amorphous HfO2 on monolayer MoS2, O atom (bonded to 3 Hf at 1.98 to 2.20 Å; 2.4 Å from the defect's centre; 2.6 Å into the amorphous HfO2 from the interface) at an O dangling bond (backed by three Hf) (charge -1; 1.5 Å into the amorphous HfO2 from the interface) in a stack / HSE06 ΔSCF on HSE06+D3(BJ) geometries (remark: atoms' shifts narrowly missed their lab check; one small model of the interface) / ΔBE(O 1s) vs. the interior mean of defect-free amorphous HfO2: -0.67 eV
SiO2 on a 4H-SiC(11-20) substrate, O atom (bonded to 3 Si at 1.82 to 1.84 Å; 0.3 Å from the defect's centre; 2.5 Å into the 4H-SiC from the interface) at a C vacancy (charge +1; spin moment 1 μB; 2.2 Å into the 4H-SiC from the interface) in a stack / HSE06 ΔSCF (remark: atoms' shifts narrowly missed their lab check; one small model of the interface; the mean of any spin-split line; atoms move off their sites) / defect-induced shift in the O 1s binding energy of the same atom: 1.96 eV
α-Al2O3, germanium at the aluminum position paired with yttrium at the aluminum position, charge +1, atom: O with 2 Al at 1.86 to 1.91 Å, 1 Ge at 1.94 Å and 1 Y at 2.35 Å, 1.9 Å from the defect / HSE06 ΔSCF on r2SCAN geometries (remark: such values missed their lab check) / O 1s core-level shift relative to the perfect crystal: 0.40 eV
amorphous In-Zn oxide (In:Zn = 2:1), O atom (neighbours In at 2.11 Å (which has 5 O), In at 2.16 Å (5 O), In at 2.19 Å (6 O), In at 2.31 Å (6 O); 2.42 Å from the defect) at an O vacancy (charge 0; the missing O was bonded to 4 In; nearest metals In at 2.0 Å, In at 2.0 Å, In at 2.5 Å, In at 2.6 Å and In at 3.3 Å) / r2SCAN ΔSCF (remark: not checked against measurements; a learned potential made the glass; it may ionize in a larger cell; includes a lasting rearrangement of the glass) / O 1s core-level shift (CLS) from the mean O binding energy in the pristine film: 0.05 eV
a-In-Ga-O (cation ratio In:Ga = 1:1), O atom (neighbours Ga at 1.88 Å (which has 4 O), In at 2.08 Å (4 O), In at 2.13 Å (4 O); 2.35 Å from the defect) at an O vacancy (charge 0; the missing O was bonded to 3 In and 1 Ga; nearest metals In at 1.6 Å, In at 2.0 Å, Ga at 2.4 Å, In at 2.4 Å and In at 3.7 Å) / LAK ΔSCF on r2SCAN geometries (remark: not checked against measurements; a learned potential made the glass) / O 1s core-level shift (CLS) from the mean O binding energy in the pristine film: -0.14 eV
fluorine-terminated anatase TiO2(101) (5.2 terminal F/nm², 5.2 bridging F/nm²), O atom (bonded to C, and to Ti of the surface) of intact adsorbed acetic acid, areal coverage of 0.86 per square nanometer / r2SCAN ΔSCF on r2SCAN+rVV10 geometries (remark: not checked against measurements) / O 1s XPS chemical shift referenced to the O atom bonded to C in the free AcOH molecule: 0.88 eV / initial-state component of the O 1s binding energy shift with respect to O bound to C in gaseous AcOH: 2.84 eV / electronic relaxation part of the oxygen 1s XPS shift, referenced to O attached to C in AcOH vapour: -1.96 eV
amorphous multicomponent oxide with In, Ga and Zn cations in a mole ratio of 1:3:6, O atom (of those within 4 Å) whose 1s level changes most at an O vacancy holding one H (charge -1; with two electrons trapped on metals) / HSE06 ΔSCF on r2SCAN geometries (remark: not checked against measurements; a learned potential made the glass; without the cell's charged background, about 0.2 eV higher per unit of positive charge; some sites may ionize in a larger cell; some sites aren't minima in HSE06; some sites include a lasting rearrangement of the glass; most sites are probably less stable than at charge +1) / O 1s core-level shift (CLS) averaged over 31 sites and referenced to the mean O binding energy in the defect-free film: -0.49 eV / lowest O 1s core-level shift among 31 sites, relative to the mean O 1s binding energy of the defect-free film: -1.39 eV / highest of 31 site-resolved oxygen 1s binding-energy shifts, with the oxygen mean in the defect-free film taken as zero: 0.20 eV / average O 1s BE shift for the 4 sites with 2 Ga and 1 Zn nearest neighbors (vs. the O mean in the defect-free film): 0.03 eV / average O 1s BE shift for the 6 sites with 1 Ga and 2 Zn nearest neighbors (vs. the O mean in the defect-free film): -0.50 eV / average O 1s BE shift for the 3 sites with 1 Ga and 3 Zn nearest neighbors (vs. the O mean in the defect-free film): -0.26 eV
rock-salt MgO, gallium at the magnesium position paired with sodium at the magnesium position, charge 0, atom: O with 1 Ga at 2.00 Å, 4 Mg at 2.02 to 2.20 Å and 1 Na at 2.22 Å, 2.0 Å from the defect / PBEsol ΔSCF on r2SCAN geometries (remark: such values missed their lab check) / O 1s core-level shift relative to the perfect crystal: 0.04 eV
amorphous In-Ga oxide (In:Ga = 2:1), O atom (neighbours Ga at 1.85 Å (which has 4 O), In at 2.24 Å (5 O), In at 2.34 Å (5 O), In at 2.54 Å (6 O); 2.3 Å from the defect) at an O vacancy holding one H (charge +1; as H on metal; the missing O was bonded to 2 In and 2 Ga; nearest metals Ga at 1.8 Å, In at 2.2 Å, Ga at 2.3 Å, In at 2.4 Å and Ga at 3.4 Å) / r2SCAN ΔSCF (remark: not checked against measurements; a learned potential made the glass; the structure isn't a minimum in HSE06; without the cell's charged background, about 0.2 eV higher per unit of positive charge) / O 1s core-level shift (CLS) from the mean O binding energy in the pristine film: 0.24 eV
amorphous HfO2 between TaN(001) electrodes with 4.8 more O per nm², O atom (bonded to 1 Ta at 2.10 Å and 3 Hf at 2.12 to 2.34 Å; 2.6 Å from the defect's centre; 2.0 Å into the amorphous HfO2 from the electrode's outer plane) at an O vacancy (2.0 Å into the amorphous HfO2 from the electrode's outer plane) in a stack / LAK ΔSCF on r2SCAN geometries (remark: atoms' shifts narrowly missed their lab check; one small model of the interface; the stack has a lower, rebuilt form; includes a wider rearrangement of the stack; atoms move off their sites) / defect-induced shift in the O 1s binding energy of the same atom: 0.02 eV
amorphous In-Zn oxide (In:Zn = 1:3), O atom (of a hydroxyl; neighbours Zn at 2.07 Å (which has 5 O), Zn at 2.17 Å (4 O), In at 2.21 Å (5 O); H at 0.982 Å; 0.98 Å from the defect) at interstitial H (charge -1; as a hydroxyl; nearest metals In at 2.4 Å, In at 2.5 Å, Zn at 2.6 Å, Zn at 2.8 Å and In at 3.0 Å) / HSE06 ΔSCF on r2SCAN geometries (remark: a learned potential made the glass; it may ionize in a larger cell; metals trap two of the electrons, and in HSE06 such forms are almost never as stable as charge +1; without the cell's charged background, about 0.2 eV higher per unit of positive charge) / O 1s core-level shift (CLS) from the mean O binding energy in the pristine film: 0.99 eV
interface model of orthorhombic Hf0.5Zr0.5O2(100) on a-Al2O3, O atom (bonded to 2 Al at 1.85 to 1.94 Å, 1 Hf at 2.32 Å and 1 Zr at 2.34 Å; 2.4 Å from the defect's centre; 0.3 Å into the amorphous Al2O3 from the interface) at an O vacancy (charge -1; spin moment 1 μB; at the interface) in a stack / HSE06 ΔSCF (remark: atoms' shifts narrowly missed their lab check; one small model of the interface; the alloy is an ordered stand-in; the mean of any spin-split line; includes this model's interface dipole) / O 1s CLS referenced to the mean line inside the orthorhombic Hf0.5Zr0.5O2 without the defect: 0.02 eV
Ru(0001), with a full layer of H in fcc hollows, O atom (in a molecule with no bond to the surface; bonded to C and Al) of intact adsorbed AlMe2(OiPr), coverage 0.99 per nm² / PBEsol ΔSCF on r2SCAN+rVV10 geometries (remark: not checked against measurements; at best metastable, as a reacted form is lower) / core-level O 1s binding-energy shift (relative to O bonded to C and Al in gaseous AlMe2(OiPr), after adding the adsorbate-free surface's work function): -1.42 eV
pristine W(110), O atom (bonded to C, and to 2 W of the surface; one of 2 alike) of intact adsorbed CoCp(CO)2, areal coverage of 0.88 per square nanometer / r2SCAN ΔSCF on r2SCAN+rVV10 geometries (remark: not checked against measurements; at best metastable, as a reacted form is lower) / E_B(O 1s) plus adsorbate-free surface work function, minus E_B of O bonded to C in gaseous CoCp(CO)2: -2.84 eV / initial-state part of the O 1s shift (relative to O bonded to C in gaseous CoCp(CO)2, after adding the adsorbate-free surface's work function): 0.41 eV / final-state (screening) part of the O 1s shift (relative to O bonded to C in gaseous CoCp(CO)2, after adding the adsorbate-free surface's work function): -3.25 eV
amorphous multicomponent oxide with In, Ga and Zn cations in a mole ratio of 2:1:3, O atom (neighbours Zn at 1.92 Å (which has 4 O), Zn at 1.97 Å (4 O), In at 2.19 Å (5 O), In at 2.20 Å (6 O); 2.67 Å from the defect) at an O vacancy holding one H (charge +1; as H on metal; the missing O was bonded to 2 In and 2 Zn; nearest metals Zn at 2.0 Å, In at 2.1 Å, In at 2.4 Å, Zn at 2.5 Å and Zn at 3.5 Å) / LAK ΔSCF on r2SCAN geometries (remark: not checked against measurements; a learned potential made the glass; without the cell's charged background, about 0.2 eV higher per unit of positive charge) / O 1s core-level shift (CLS) from the mean O binding energy in the pristine film: 0.47 eV
(101) face of alpha-cristobalite SiO2 carrying 4.9 hydroxyls per square nanometre as single silanols, O atom (in C10H24N3O3W; bonded to H and O; accepting 2 H bonds from O, donating an H bond to O) of the adsorbed product of the step O-W(NtBu)2(NMe2)* + O3 → O-W(NtBu)2(NMeCH2-OOOH)* (earlier: W(NtBu)2(NMe2)2 binds at O-H and loses NMe2 as HNMe2), areal coverage of 0.61 per square nanometer / HSE06 ΔSCF on r2SCAN+rVV10 geometries (remark: not checked against measurements; the product may have lower forms; less sure, as electrons probably drifted into a level that the hole pulls down) / O 1s binding energy shift relative to O bonded to O in gas-phase O3: -2.34 eV